Calculations on LiAc3Co2O9 (P-3m1) with HSE06 hybrid DFT yield a size of the largest magnetic moment inside any cobalt atomic sphere of 1.04 μB. With HSE06 hybrid DFT, we obtain for h-YMnO₃ (P6₃cm) a size of the largest magnetic moment inside any manganese atomic sphere of 3.26 μB. As measured, it has an ordered moment of 3.3 μB (hexagonal, for Mn, 10 K, neutron powder diffraction). Calculations on C₁₈H₁₂CuN₂O₂ (P2₁/c) with HSE06 hybrid DFT yield a size of the largest magnetic moment inside any copper atomic sphere of 0.72 μB. With HSE06 hybrid DFT, we obtain for C₂H₅ClCuO₄ (P2₁/c) a size of the largest magnetic moment inside any copper atomic sphere of 0.75 μB. Calculations on Na₄LiV₃O₈ (C2/m) with HSE06 hybrid DFT yield a size of the largest magnetic moment inside any vanadium atomic sphere of 1.49 μB. With HSE06 hybrid DFT, we obtain for Sr₂RhIrO₆ (C2/m) a size of the largest magnetic moment inside any iridium atomic sphere of 0.62 μB, a size of the largest magnetic moment inside any rhodium atomic sphere of 0.33 μB and a size of the largest magnetic moment inside any oxygen atomic sphere of 0.19 μB. Calculations on NaMnI4 (C2/m) with HSE06 hybrid DFT yield a size of the largest magnetic moment inside any manganese atomic sphere of 4.34 μB and a size of the largest magnetic moment inside any iodine atomic sphere of 0.12 μB. Calculations on LaCr(PO₄)₂ (P-3) with HSE06 hybrid DFT yield a size of the largest magnetic moment inside any chromium atomic sphere of 2.45 μB. Calculations on Fe4OF7 (Cm) with HSE06 hybrid DFT yield a size of the largest magnetic moment inside any iron atomic sphere of 3.90 μB and a size of the largest magnetic moment inside any oxygen atomic sphere of 0.13 μB. With HSE06 hybrid DFT, we obtain for K₂WF₆ (P4₂/mnm) a size of the largest magnetic moment inside any tungsten atomic sphere of 0.93 μB. Calculations on SrCaCuO₂Cl₂ (I4mm) with HSE06 hybrid DFT yield a size of the largest magnetic moment inside any copper atomic sphere of 0.67 μB. Calculations on Ag₃MnBr₇ (Cm) with HSE06 hybrid DFT yield a size of the largest magnetic moment inside any manganese atomic sphere of 4.42 μB, a size of the largest magnetic moment inside any silver atomic sphere of 0.24 μB and a size of the largest magnetic moment inside any bromine atomic sphere of 0.17 μB.